First-principles data

| Crystal | Space group | System | Method | Remark | Result |
|---|---|---|---|---|---|
| CrN | Cmcm | (111) surface, ending in half a plane of Cr over N | DFT-r2SCAN | - | change in distance of the outermost Cr atoms from the slab midplane on relaxation -0.23 Å |
| YV0.375Al0.625O3 | #62 | substitutionally disordered alloy | r2SCAN+U | - | enthalpy of mixing 10.0 meV per atom; enthalpic interaction parameter 0.213 eV per shared site; net spin moment ms 0.15 μB per atom; volumetric mass density 5.41 g/cm3; excess volume over the linear Vegard interpolation between end members 0.3 % |
| orthorhombic perovskite calcium hafnium sulfide | - | nitrogen dopant on a sulfur site (N_S), Wyckoff 4c, x = 0.47, y = 0.25, z = 0.62, in the chemical potential limit that most favors the defect | r2SCAN with HSE06 band edges | - | formation energy at the VBM for charge state +3 1.28 eV; formation energy at the VBM for charge state +2 1.80 eV; formation energy at the VBM for charge state +1 2.54 eV; formation energy at the VBM for charge state -1 2.67 eV |
| Sr2CaP2 | #72 | europium dopant on a calcium site (Eu_Ca), in the growth limit that most favours this defect | r2SCAN+rVV10 with HSE06 band edges | - | formation energy with the Fermi level at midgap 0.22 eV |
| 1T-ZrSe2 | P-3m1 | Br on Se's site | r2SCAN+rVV10 with HSE06 band edges | further charges may be stable | trap level Et − Ev (+1/0) 0.96 eV; trap depth Ec − Et (+1/0) 0.01 eV |
| C12H6Li2O4 (dilithium naphthalenedicarboxylate) | #14 | chlorine dopant on an oxygen site (Cl_O), 4e Wyckoff site, (x, y, z) = (0.08, 0.04, 0.69) | DFT-HSE06 | further charges may be stable | trap level Et − Ev (+1/0) 1.92 eV; trap depth Ec − Et (+1/0) 1.35 eV |
| La3ZnAlS7 | #173 | chromium dopant on a zinc site (Cr_Zn) | r2SCAN with HSE06 band edges | further charges may be stable | no. of unpaired electrons for defect charge +1 3; no. of unpaired electrons for defect charge -1 5; no. of unpaired electrons for defect charge -2 4 |
| HfCoGa | #189 | (10-10) slab, terminated by a half-occupied layer of Ga over HfCoGa and, on the other side, terminated by a half-occupied layer of Ga over Co | DFT-r2SCAN | - | surface energy γ̄ (mean of top and bottom surfaces) 2.21 J m-2; mean tensile surface stress averaged over in-plane directions 1.6 N/m |
| MnSeO3 (manganese selenite) | #14 | (010) slab, terminated by Se (out of SeO) over a half-occupied layer of Mn2O4, O (out of SeO), O, Mn, O, SeO, SeO, O, Mn, O and SeO | r2SCAN+U | - | μ_loc (topmost Mn atoms) 4.12 μ_B |
| RbCeTe2 | #166 | (10-11) slab, terminated by a half-occupied layer of Rb over Te, from the bulk band edges | r2SCAN+rVV10 | - | conduction band minimum below the vacuum level 2.66 eV |
| La6Ge2PS3 | #12 | neutral missing phosphorus atom (v_P), P-rich chemical potentials | r2SCAN+rVV10 | - | energy of formation with atoms fixed at their unrelaxed positions 4.40 eV |
| TiGeSi | Cmcm | (010) surface, ending in Ge over Ti | DFT-r2SCAN | - | work function Φ 4.16 eV |
| ordered Hf0.8Ti0.2N | #87 | - | DFT-r2SCAN | - | dNN(Hf–N) 2.22 Å; dNN(Ti–N) 2.24 Å |
| alpha-quartz germanium dioxide | #152 | defect pair of a missing germanium atom and a silicon dopant on a germanium site (v_Ge–Si_Ge) | PBE0 | Si_Ge–v_Ge(-4) may not be converged; Si_Ge–v_Ge can rearrange into a lower defect; v_Ge(-4) may not be converged; v_Ge can rearrange into a lower defect | binding energy Eb (positive means attraction) for (Si_Ge–v_Ge)′′′′ from Si_Ge^× + v_Ge′′′′ -0.37 eV |
| MnCoGa | #107 | (001) slab, terminated by Ga over Co and, on the other side, terminated by Mn over Co | DFT-r2SCAN | - | surface energy γ̄ (mean of top and bottom surfaces) 1.53 J m-2; mean tensile surface stress averaged over in-plane directions 3.1 N/m |
| 3R-molybdenum ditelluride | - | molybdenum self-interstitial (Mo_i) | r2SCAN+rVV10 with HSE06 band edges | further charges may be stable | trap level Et − Ev (+2/+1) 0.36 eV; trap depth Ec − Et (+2/+1) 0.88 eV; trap level Et − Ev (+1/0) 1.18 eV; trap depth Ec − Et (+1/0) 0.06 eV |
| SrB2S4 | #14 | antisite boron on the sulfur sublattice (B_S), 4e Wyckoff site, (x, y, z) = (0.47, 0.2, 0.06) | r2SCAN with HSE06 band edges | further charges may be stable | trap level Et − Ev (+3/+2) 0.12 eV; trap depth Ec − Et (+3/+2) 3.71 eV; trap level Et − Ev (+2/+1) 0.39 eV; trap depth Ec − Et (+2/+1) 3.43 eV; trap level Et − Ev (+1/−1) 2.25 eV; trap depth Ec − Et (+1/−1) 1.58 eV |
| 2H-molybdenum diselenide | #194 | molybdenum self-interstitial (Mo_i), in the growth limit that most favours this defect | r2SCAN+rVV10 with HSE06 band edges | - | formation energy at the VBM for charge state +3 2.67 eV; formation energy at the VBM for charge state +1 3.67 eV; formation energy at the VBM for charge state 0 4.82 eV; formation energy at the VBM for charge state -1 6.00 eV; formation energy at the VBM for charge state -2 7.37 eV; formation energy at the VBM for charge state -3 8.91 eV |
| Zn7P10 | #43 | hole self-trapping | DFT-r2SCAN | no self-trapped carrier was found | polaron stabilization energy 0.00 eV |
| monoclinic hafnium oxide | #14 | defect pair of an interstitial hydrogen atom and a silicon dopant on a hafnium site (H_i–Si_Hf) | DFT-HSE06 | - | metastable trap level Et − Ev (+1/0) 4.55 eV; metastable trap depth Ec − Et (+1/0) 1.14 eV; metastable trap level Et − Ev (0/−1) 2.38 eV; metastable trap depth Ec − Et (0/−1) 3.31 eV |
| Hf3Cu4Si2 | #189 | indium dissolved at low concentration | DFT-r2SCAN | it replaces Cu; with a chemical potential of -0.13 eV for the replaced atom | heat of solution with respect to the pure elemental solute 0.51 eV |
| Ag2InGaSe4 | #82 | silicon dopant on a gallium site (Si_Ga), in the growth limit that most favours this defect | r2SCAN+rVV10 with HSE06 band edges | - | formation energy at the VBM for charge state +1 -0.18 eV; formation energy at the VBM for charge state 0 0.99 eV |
| LiMg4Os2H13 | #194 | antisite magnesium on the lithium sublattice (Mg_Li) | r2SCAN with HSE06 band edges | further charges may be stable | PL FWHM (300 K, hole capture, initial charge 0) 0.50 eV |
| SrGaAlS4 | #125 | missing aluminum atom (v_Al) | r2SCAN with HSE06 band edges | further charges may be stable | no. of unpaired electrons for defect charge +3 0.00; no. of unpaired electrons for defect charge +2 1; no. of unpaired electrons for defect charge +1 0.00; no. of unpaired electrons for defect charge -1 0.00; no. of unpaired electrons for defect charge -2 1; no. of unpaired electrons for defect charge -3 0.00 |
| LaPdSn | Pnma | (101) surface, ending in La over LaPdSn | DFT-r2SCAN | - | change in distance of the outermost La atoms from the slab midplane on relaxation -0.18 Å |
| Sc6GeS4 | #63 | (001) slab, terminated by Sc over S and Sc | DFT-r2SCAN | - | work function Φ 3.08 eV |
| monoclinic ZrO2 | P21/c | C on O's site next to N on O's site | DFT-r2SCAN | a level of C_O–N_O may be missing | metastable trap level Et − Ev (+5/+4) 2.79 eV; metastable trap level Et − Ev (+4/+3) 0.43 eV; metastable trap level Et − Ev (+1/0) 3.09 eV; metastable trap level Et − Ev (0/−1) 2.92 eV; metastable trap level Et − Ev (−1/−2) 3.23 eV; metastable trap level Et − Ev (−2/−3) 2.40 eV |
| Dy2O3 (dysprosium oxide) | #206 | gallium dopant on a dysprosium site (Ga_Dy), crystallographic site 8a located at 0, 0, 0 | r2SCAN with HSE06 band edges | 4f levels left out | trap level Et − Ev (+1/0) 0.89 eV; trap depth Ec − Et (+1/0) 4.60 eV; trap level Et − Ev (0/−2) 4.61 eV; trap depth Ec − Et (0/−2) 0.88 eV |
| YAgSe2 | #19 | (001) slab, terminated by Se over YAg, Se and Se, from the bulk band edges | DFT-r2SCAN | - | conduction band minimum below the vacuum level 4.43 eV |
| W3Te2Se4 | #187 | antisite selenium on the tungsten sublattice (Se_W), crystallographic site 1a located at 0, 0, 0 | r2SCAN+rVV10 with HSE06 band edges | - | trap level Et − Ev (+2/+1) 0.26 eV; trap depth Ec − Et (+2/+1) 0.83 eV; trap level Et − Ev (+1/0) 0.46 eV; trap depth Ec − Et (+1/0) 0.63 eV; trap level Et − Ev (0/−1) 0.87 eV; trap depth Ec − Et (0/−1) 0.22 eV |
| Zn0.5Mg0.5TiO3 | #148 | substitutionally disordered alloy | DFT-HSE06 | - | calculated E_gap with SO coupling 4.90 eV; calculated minimum direct band gap 4.97 eV; calculated bowing parameter b of the energy gap 0.64 eV |
| Ag3PS4 (silver thiophosphate) | #31 | (100) slab, terminated by AgS over AgPS2, from the bulk band edges | DFT-HSE06 | - | conduction band minimum below the vacuum level 3.82 eV |